At the HSE06 hybrid DFT level, S_Te (next to 1 Be) in BeCd4Te5 (beryllium cadmium telluride) (Cm) (1 in 15) (remark: doubtful: it includes the strain energy of another functional's geometry) shows a substitutional energy of -0.40 eV.
At the PET-OMAD-S (machine-learned potential) level, Au_Zn in LaZnSi (lanthanum zinc silicide) (P-6m2) (1 in 8) shows a substitutional energy of -0.87 eV.
According to r2SCAN meta-GGA, Cl substituting for F (next to 2 Co) in Ag2CoAlF7 (Imma) (1 in 28) (remark: doubtful: two programs disagree under PBEsol) has a substitutional energy of 1.67 eV.
At the vdW-DF3-opt2 level, Na_Si in CaF2-type cobalt disilicide (1 in 16) shows a substitutional energy of 3.13 eV.